Calculated properties

Formula; Space group; Case; Functional; Remark; Result
rutile IrO2; -; neutral O vacancy defect, 24-atom cell; DFT-r2SCAN; -; "mean outward NN displacement Δr around the defect -0.133 Å; maximum host-atom displacement Δr_max 0.212 Å"
TiNbAlN; P-6m2; neutral N vacancy defect, 32-atom cell, from the pure elements; vdW-DF2; doubtful: it includes the strain energy of another functional's geometry; energy of formation 2.97 eV
ScMoC2; P63/mmc; -; DFT-r2SCAN; -; ΔHf -0.52 eV atom⁻¹
Ti2NiAl3; P6_3/mmc; -; HISS; -; "electronic density of states near the Fermi level (within about 0.4 eV) 0.248 states/eV per atom; spin polarization near the Fermi level 1.98 %; largest single-site spin moment (m_max) 1.255 μ_B"
In2Ga3As4Sb; Imm2; -; PET-OMat-S+D3(BJ) (machine-learned potential); -; Debye temperature from elastic constants 264.4 K
Ca3Mg4Y2(10-10) surface; P-3m1; 9.5 Å film; HISS; -; electronic density of states near the Fermi level (within about 0.2 eV) 0.824 states/eV per atom
Ga2Al2PAs3; Pmm2; neutral H interstitial, 32-atom cell; DFT-HSE06; doubtful; "total spin moment per cell 0.500 μ_B; largest single-site spin moment (m_max) 0.049 μ_B"
Cu2Al3; P-3m1; Cu-site Cd, 1 in 12; DFT-r2SCAN; -; electronic density of states near the Fermi level (within about 0.4 eV) 0.251 states/eV per atom
TlSbO4(100) surface; Cmmm; 10.3 Å film; WC; -; WF 6.96 eV
TiWMo2Co12; P-6m2; Mo-site Re, 1 in 6; DFT-HSE06; -; electronic density of states near the Fermi level (within about 0.4 eV) 0.479 states/eV per atom
rhombohedral CaC6(10-10) surface; -; 3.7 Å film; r²SCAN+D3(BJ); -; surface energy 2.28 J/m²
LiC2H3O5; P1; O-site N (site 4 of 5), 1 in 20; DFT-HSE06; -; "computed largest energy gap near the Fermi level 3.490 eV; computed electronic gap between occupied and empty levels 0.998 eV; total spin moment per cell 1 μ_B; largest single-site spin moment (m_max) 0.238 μ_B"
BaZn5; Cmcm; Ba-site Ca, 1 in 4; DFT-HSE06; -; ΔE_sub 0.23 eV
Ag2AlF5; Immm; -; DFT-HSE06; -; computed smallest direct gap 3.751 eV
NaCl-type MnN; -; N-site H, 1 in 16; PBEsol+DMFT; not the ground state; "maximum long-time d-shell magnetic moment in the paramagnetic phase 3.943 μ_B; max. instantaneous d moment 4.089 μ_B"
NaLiO2; Cmmm; -; DFT-r2SCAN; -; volume 12.3 Å³/atom